Computed values

Q: What does r2SCAN ΔSCF on HSE06 geometries give for an added Sb atom (bonded to 3 O at 1.92 to 1.98 Å; 3.0 Å into the amorphous SiO2 from the interface) at a Si dangling bond (backed by three O) with Sb in place of the Si (charge 0; 3.0 Å into the amorphous SiO2 from the interface) in a stack of SiO2/Si(001) interface (remark: atoms' shifts narrowly missed their lab check; one small model of the interface; a final state kept from drawing electrons into an empty level)?
A: The difference of the Sb 3d binding energy from that of gaseous SbH3 (the solid's counted from the valence band maximum of Si, and the gas's from the vacuum level) is -4.70 eV.